## rhombohedral Al₂InScO₆ in R3, no. 146, neutral fluorine at an interstitial site, 40-atom cell, from the pure elements
GGA-PBEsol results
defect formation energy: 1.8 eV

## orthorhombic As in Cmce, no. 64, 2D sheet, 5 layers
PBE+D3(BJ) results
mean density of states in a window of roughly ±0.2 eV centred on EF: 0.076 states/eV per atom

## trigonal ZnMgO₂(11-20) surface in P3m1, no. 156, 8.2 Å film
GGA-PBEsol results
calculated E_gap: 2.1 eV
expt.: Mg0.5Zn0.5O (alloy): band gap = 4.5 eV (film, metastable solid solution)

## rhombohedral SbInSeTe₂ in R3m, no. 160, 2D sheet, 1 layer
PBE+D3(BJ) results
calculated E_gap: 0.5 eV

## hexagonal NbSiC₂ in P6₃mc, no. 186
GGA-PBE results
mean density of states in a window of roughly ±0.4 eV centred on EF: 0.386 states/eV per atom

## cubic ZnS, neutral hydrogen at an interstitial site, 32-atom cell, from the pure elements
SevenNet-0 (machine-learned potential) results
defect formation energy: 1.2 eV

## LaY2H6F3 in R-3m
r2SCAN meta-GGA results
conduction-band effective mass: 0.36 m_0

## monoclinic In₆Se₅S in Cm, no. 8, 2D sheet, 1 layer
PBE0@PBE results
remark: doubtful
E_vac − E_VBM: 6.9 eV

## orthorhombic CoWSi in Pnma, no. 62
GGA-PBEsol results
atomic volume: 12 Å^3/atom

## trigonal Ta₂Se₃S in P3m1, no. 156
DFT-LDA results
remark: doubtful: it includes the strain energy of another functional's geometry
formation energy: -0.9 eV per atom

## rhombohedral NbTa₄C₅ in R-3m, no. 166
SCAN results
remark: doubtful: it includes the strain energy of another functional's geometry
formation energy: -0.6 eV per atom

## monoclinic InScY₂N₄ in C2/m, no. 12
GGA-PBE results
remark: doubtful: it includes the strain energy of another functional's geometry
formation energy: -1.2 eV per atom

## monoclinic As₂Se₃ in P2₁/c, no. 14, 2D sheet, 1 layer
HSE06 hybrid DFT results
electron affinity χ: 3.5 eV

## NbMoS4 in Cm, Bi substituting for S (site 1 of 4), 1 in 24
vdW-DF-cx results
mean density of states in a window of roughly ±0.4 eV centred on EF: 0.412 states/eV per atom

## tetragonal TiZrO₄(100) surface in I-4m2, no. 119, 5.9 Å film
GGA-PBEsol results
E_vac − E_VBM: 6.7 eV

## hexagonal GaS, 2D sheet, 3 layers
DFT-LDA results
calculated direct gap Eg,dir: 1.756 eV
expt.: bulk GaS (P63/mmc): smallest direct gap = 2.83 eV (single crystal, 298 K, E0 reflection peak at zone centre, possibly excitonic, same for both polarizations)

## θ-Al₂O₃(100) surface in C2/m, no. 12, 17.4 Å film
GGA-PBE results
E_vac − E_VBM: 6.8 eV

## trigonal Al₄N₃P in P3m1, no. 156, neutral nitrogen vacancy (site 1 of 3), 32-atom cell, from the pure elements
SCAN results
remark: doubtful: it includes the strain energy of another functional's geometry
defect formation energy: 5.2 eV

## Li2BaSrF6 in P4/mmm
SevenNet-0 (machine-learned potential) results
formation energy: -3.5 eV per atom

## Sn2Sc2Te5 in Cm
PW91 results
calculated E_gap: 0.5 eV

## AlSb, (110) film, about 9 Å thick, with As for the outermost Sb
HSE06@PBE results
calculated direct gap Eg,dir: 1.598 eV

## orthorhombic PdPtGeSi(010) surface in Pmc2₁, no. 26, 18.3 Å film
MS2 results
mean density of states in a window of roughly ±0.2 eV centred on EF: 0.341 states/eV per atom

## monoclinic Pt₄SnSe₁₀ in C2/m, no. 12, 2D sheet, 2 layers
DFT-LDA results
E_vac − E_VBM: 5.3 eV

## cubic Bi₃Pt₄La₄Sb in P-43m, no. 215
PBEsol0 results
remark: doubtful: it includes the strain energy of another functional's geometry
formation energy referenced to the F-43m phases of LaPtBi and LaPtSb: 4.242 meV atom⁻¹

## Pt₂LaGeSi, thin (010)-oriented layer, about 11 Å thick ({100} on the underlying tetragonal axes), with Lu for the outermost La
r2SCAN+SOC results
work function Φ: 4.5 eV

## L12 Fe3Ni in Pm-3m
DFT-LDA results
mean density of states in a window of roughly ±0.4 eV centred on EF: 1.618 states/eV per atom
spin polarisation in the vicinity of the Fermi level: 19.16 %
maximum spin magnetic moment on a single atom: 1.663 Bohr magnetons

## trigonal MoWN₂ in P3m1, no. 156, sulfur dopant on a nitrogen site (site 1 of 8), 12.5% S
WC results
mean density of states in a window of roughly ±0.4 eV centred on EF: 0.472 states/eV per atom

## chalcopyrite GaAgS₂(110) surface, 4.0 Å film
GGA-PBE results
electron affinity χ: 3.6 eV

## Sn4Si4C5Ge3 in Pm, neutral Sn vacancy (site 1 of 4), 32-atom cell, from the pure elements
DFT-LDA results
remark: doubtful: it includes the strain energy of another functional's geometry
defect formation energy: 2.8 eV

## tetragonal NbP in I4₁md, no. 109
GGA-PBEsol results
remark: doubtful: it includes the strain energy of another functional's geometry
formation energy: -1.1 eV per atom

## In6PAs5 in P3m1, neutral P-on-As antisite (site 2 of 5), 36-atom cell, from the pure elements
PET-MAD-S 1.6 (machine-learned potential) results
defect formation energy: 0.0 eV

## monoclinic Ti₂GeSi₃ in C2, no. 5, copper dopant on a germanium site, 1 in 6
GGA-PBEsol results
mean density of states in a window of roughly ±0.4 eV centred on EF: 0.434 states/eV per atom